- SmCrS$_3$ (Pnma): r2SCAN meta-GGA specific heat c$_v$ at 298 K 0.376 J g⁻¹ K⁻¹
- Zn$_5$In$_2$S$_8$ (I-4m2): r2SCAN meta-GGA specific heat c$_v$ at 298 K 0.417 J g⁻¹ K⁻¹
- Rb$_2$LiFeF$_6$ (Fm-3m): r2SCAN+U specific heat c$_v$ at 298 K 0.636 J g⁻¹ K⁻¹
- RbCu$_3$Se$_2$ (P-3m1): r2SCAN+rVV10 specific heat c$_v$ at 298 K 0.329 J g⁻¹ K⁻¹
- Ta2Ru3Sn2 (R3m): r2SCAN meta-GGA specific heat c$_v$ at 298 K 0.182 J g⁻¹ K⁻¹
- EuPS$_3$ (P2$_1$/c): r2SCAN meta-GGA specific heat c$_v$ at 298 K 0.387 J g⁻¹ K⁻¹
- Na$_3$YBr$_6$ (P2$_1$/c): r2SCAN+rVV10 specific heat c$_v$ at 298 K 0.380 J g⁻¹ K⁻¹
- CuVO4 (Imma): r2SCAN+rVV10 specific heat c$_v$ at 298 K 0.601 J g⁻¹ K⁻¹
- Sr$_2$H$_3$I (P-3m1): r2SCAN meta-GGA specific heat c$_v$ at 298 K 0.329 J g⁻¹ K⁻¹
- CsBrF$_6$ (R-3): r2SCAN meta-GGA specific heat c$_v$ at 298 K 0.537 J g⁻¹ K⁻¹
- yellow-phase CsPbI$_3$: r2SCAN+rVV10 specific heat c$_v$ at 298 K 0.172 J g⁻¹ K⁻¹
- MgNi2O3 (P-3m1): r2SCAN+U specific heat c$_v$ at 298 K 0.616 J g⁻¹ K⁻¹
- Zn5TeSe4 (R3m): r2SCAN meta-GGA specific heat c$_v$ at 298 K 0.308 J g⁻¹ K⁻¹
- GdScS$_3$ (Pnma): r2SCAN meta-GGA specific heat c$_v$ at 298 K 0.382 J g⁻¹ K⁻¹
- Tl$_3$BSe$_3$ (P2$_1$/m): r2SCAN+rVV10 specific heat c$_v$ at 298 K 0.186 J g⁻¹ K⁻¹
- monoclinic wolframite-type CuWO4 (P2/c): r2SCAN meta-GGA specific heat c$_v$ at 298 K 0.356 J g⁻¹ K⁻¹